{"formula": "Si-Ge bond oxidation by H₂O₂ + NH₃ in water (SiGe, cluster model SiH₃-GeH₃)", "case": "3 additional explicit water molecules, 1 M preassociated etchant, stepwise oxidation", "xc": "PBE0-D3(BJ)/SMD//B3LYP-D4", "remark": "this method missed its lab check; ωB97M-V's barriers for Ge and SiGe are far above those from measured etch rates", "Gibbs energy barrier at 25 °C (largest rise from the reactants or any minimum reached first) [kJ/mol]": 73.8, "log10 of the Eyring rate per bond in s⁻¹ (25 °C, 1 mol/L of preassociated etchant)": -0.1}
{"formula": "amorphous Ga-Zn oxide (Ga:Zn = 1:5)", "case": "O atom (neighbours Ga at 1.88 Å (which has 4 O), Zn at 1.97 Å (4 O), Zn at 2.01 Å (3 O), Zn at 2.03 Å (4 O); 3.19 Å from the defect) at an O vacancy (charge +2; the missing O was bonded to 2 Ga and 1 Zn; nearest metals Zn at 2.3 Å, Ga at 2.9 Å, Ga at 2.9 Å, Zn at 3.0 Å and Zn at 3.2 Å), 1 eV broadening, energy scale calibrated to ZnO's measured peak", "xc": "r²SCAN with a full core hole", "remark": "not checked against measurements; a learned potential made the glass; includes a lasting rearrangement of the glass", "peak cross-section of the O K-edge absorption (1st of 3 peaks) [Mb]": 1.10, "peak cross-section of the O K-edge absorption (2nd of 3 peaks) [Mb]": 0.79, "peak cross-section of the O K-edge absorption (3rd of 3 peaks) [Mb]": 0.76}
{"formula": "InAlP₂", "sg": "P4̄m2", "case": "Nb-on-In substitution", "xc": "r²SCAN", "distance from the Nb atom to its nearest neighbour, P (charge -1) [Å]": 2.49, "displacement of the Nb atom from the lattice site (charge -1) [Å]": 0.02}
{"formula": "a shorted capacitor of wurtzite Al0.67Sc0.33N (0001) between Ti-ended TiN(111) electrodes", "case": "8 cation planes thick, ordered alloy with zigzag chains of the rarer cation, rock-salt TiN strained to fit the film, single domain, with Ga in place of all the outermost cations at its top interface, polarized away from the top interface", "xc": "r²SCAN+rVV10", "remark": "not checked against measurements; the electrode is strained by up to 5.6%; an interface reacted; carriers spilled into the film in r2SCAN+rVV10, so barriers and fields reflect a pinned band edge, not the interface", "shift of the top interface's electron barrier from the stoichiometric interface's [eV]": -1.50}